DFT results

Calculations on dissolved K in TiSi2 [Fddd, orthorhombic] (rich limits set by the pure elements or spontaneous vacancies, ignoring other compounds) with RPBE on r²SCAN geometries (remark: the same calculation in r2SCAN missed its lab check) yield a Q (V_Si mechanism, equilibrium, Ti-rich, from the most stable site) of 1.82 eV and a Si-rich equilibrium activation enthalpy of diffusion via V_Si, with its most stable site as the zero of energy of 2.60 eV.